First-principles data

formula	case	functional	remark	infrared intensity per cell for polarization perpendicular to the surface [km/mol]
alpha-cristobalite SiO2 (101) surface carrying 4.9 × 10¹⁴ single silanols/cm²	band of the O-H stretch of weakly hydrogen-bonded OH bonded to Si (one mode per cell) at the reacting site before the step O-SiH3* + H2O → O-SiH2(OH)* + H2 (earlier: SiH3(NiPr2) binds at O-H and loses NiPr2 as HNiPr2), computational cell 1.6 nm² in area	PBEsol	not checked against measurements	69